{"compound": "Ir2ZnGa", "space_group": "Fm-3m", "system": "silicon incorporated on the gallium sublattice, 1 out of 8", "method": "hybrid DFT (HSE06)", "electronic DOS in a window of about ±0.4 eV centered on the Fermi energy [states/eV per atom]": 0.195}
{"compound": "PtPd9Bi2", "space_group": "P4/mmm", "method": "BEEF-vdW", "electronic DOS in a window of about ±0.4 eV centered on the Fermi energy [states/eV per atom]": 0.979}
{"compound": "Sr3Ta2O7", "space_group": "I4/mmm", "system": "neutral tantalum monovacancy, 24 atoms/cell", "method": "hybrid DFT (HSE06)", "electronic DOS in a window of about ±0.4 eV centered on the Fermi energy [states/eV per atom]": 0.260}
{"compound": "Mg2Pt3Si", "space_group": "R-3m", "system": "calcium incorporated on the magnesium sublattice, 1 out of 8", "method": "v2-sregTM", "electronic DOS in a window of about ±0.4 eV centered on the Fermi energy [states/eV per atom]": 0.276}
{"compound": "θ-tantalum nitride", "space_group": "P-6m2", "system": "iridium incorporated on the tantalum sublattice, 1 out of 18", "method": "r2SCAN+SOC", "electronic DOS in a window of about ±0.4 eV centered on the Fermi energy [states/eV per atom]": 0.077}
{"compound": "ThBi", "space_group": "Imma", "system": "Ge substituting for Bi (next to 4 Bi and 8 Th), 1 in 16", "method": "hybrid DFT (HSE06)", "electronic DOS in a window of about ±0.4 eV centered on the Fermi energy [states/eV per atom]": 0.725}
{"compound": "Sr2MgAu3Al4", "space_group": "C222", "system": "Si substituting for Al (site 1 of 3), 1 in 12", "method": "DFT (r2SCAN)", "electronic DOS in a window of about ±0.4 eV centered on the Fermi energy [states/eV per atom]": 0.441}
{"compound": "cubic Laves phase TiCr2", "system": "cobalt incorporated on the chromium sublattice, x_Co = 25%", "method": "DFT (LDA)", "electronic DOS in a window of about ±0.4 eV centered on the Fermi energy [states/eV per atom]": 1.120}
{"compound": "NaTi5Se8", "space_group": "C2/m", "system": "neutral Se vacancy (site 3 of 4), 28-atom cell", "method": "DFT (LDA)", "electronic DOS in a window of about ±0.4 eV centered on the Fermi energy [states/eV per atom]": 0.849}
{"compound": "Fe3PtNi4", "space_group": "I4/mmm", "system": "neutral platinum monovacancy, 32 atoms/cell", "method": "r2SCAN+rVV10", "electronic DOS in a window of about ±0.4 eV centered on the Fermi energy [states/eV per atom]": 0.600, "electron spin polarization in an energy window around E_F [%]": -52.85, "total spin moment per cell [μB]": 49.12, "largest on-site spin moment [μB]": 3.211}
{"compound": "Hf3Fe4In", "space_group": "C2/m", "method": "TM", "electronic DOS in a window of about ±0.4 eV centered on the Fermi energy [states/eV per atom]": 0.998}
{"compound": "La2Pt4CuSi3", "space_group": "C222", "method": "r2SCAN+rVV10", "electronic DOS in a window of about ±0.4 eV centered on the Fermi energy [states/eV per atom]": 0.480}
{"compound": "CoCuAl", "space_group": "P3m1", "method": "BLYP", "electronic DOS in a window of about ±0.4 eV centered on the Fermi energy [states/eV per atom]": 0.812, "electron spin polarization in an energy window around E_F [%]": -41.04, "largest on-site spin moment [μB]": 1.029}
{"compound": "BaZrP2", "space_group": "R-3m", "system": "neutral zirconium monovacancy, 28 atoms/cell", "method": "DFT (LDA)", "remark": "doubtful: the average over energy may be far from the value at the Fermi level itself, and can even change the other way", "electronic DOS in a window of about ±0.4 eV centered on the Fermi energy [states/eV per atom]": 0.514}
{"compound": "La4AsTe3", "space_group": "Cmmm", "system": "bromine incorporated on the tellurium sublattice (site 2 of 2), 1 out of 12", "method": "r2SCAN+SOC", "electronic DOS in a window of about ±0.4 eV centered on the Fermi energy [states/eV per atom]": 0.542}
{"compound": "Y5ZrSb6", "space_group": "C2/m", "system": "neutral antimony monovacancy (site 2 of 2), 36 atoms/cell", "method": "r2SCAN+SOC", "electronic DOS in a window of about ±0.4 eV centered on the Fermi energy [states/eV per atom]": 0.334}
{"compound": "Zr3VIn2C2", "space_group": "P3m1", "system": "phosphorus incorporated on the carbon sublattice (next to 3 V and 3 Zr), 1 out of 8", "method": "r2SCAN+D3(BJ)-ATM", "remark": "doubtful: the cells may be in different spin or electronic states, so their differences needn't come from the stated change", "electronic DOS in a window of about ±0.4 eV centered on the Fermi energy [states/eV per atom]": 0.409, "total spin moment per cell [μB]": 2.352}
{"compound": "Mo2Ga2C", "space_group": "P63/mmc", "system": "O substituting for C, 25% O", "method": "hybrid DFT (HSE06)", "remark": "doubtful: the cells may differ in a second way, such as a distortion that only some of them made, so their differences needn't come from the stated change", "electronic DOS in a window of about ±0.4 eV centered on the Fermi energy [states/eV per atom]": 0.351}
{"compound": "TaAl", "space_group": "I41/amd", "system": "Ge substituting for Al, 1 in 18", "method": "DFT-PBEsol", "electronic DOS in a window of about ±0.4 eV centered on the Fermi energy [states/eV per atom]": 0.585}
{"compound": "Sr3Cr2O8", "space_group": "R-3m", "system": "neutral strontium monovacancy (10-fold site), 26 atoms/cell", "method": "DFT-PBEsol", "electronic DOS in a window of about ±0.4 eV centered on the Fermi energy [states/eV per atom]": 0.445, "electron spin polarization in an energy window around E_F [%]": 54.20, "total spin moment per cell [μB]": 1.997, "largest on-site spin moment [μB]": 0.754}
{"compound": "Ta5Ni4P4", "space_group": "P-1", "system": "cobalt incorporated on the nickel sublattice, 1 out of 8", "method": "DFT-PBEsol", "electronic DOS in a window of about ±0.4 eV centered on the Fermi energy [states/eV per atom]": 0.454}
{"compound": "ScNbB3", "space_group": "Cmcm", "system": "neutral niobium monovacancy, 50 atoms/cell", "method": "DFT-PBEsol", "electronic DOS in a window of about ±0.4 eV centered on the Fermi energy [states/eV per atom]": 0.313}
{"compound": "Nb3Te", "space_group": "Pm-3n", "system": "As substituting for Nb, 8.33% As", "method": "DFT-PBEsol", "electronic DOS in a window of about ±0.4 eV centered on the Fermi energy [states/eV per atom]": 0.605}
{"compound": "VBr2I", "space_group": "Cmcm", "system": "neutral bromine monovacancy, 32 atoms/cell", "method": "rVV10", "electronic DOS in a window of about ±0.4 eV centered on the Fermi energy [states/eV per atom]": 0.606, "electron spin polarization in an energy window around E_F [%]": 90.78, "total spin moment per cell [μB]": 17, "largest on-site spin moment [μB]": 2.042}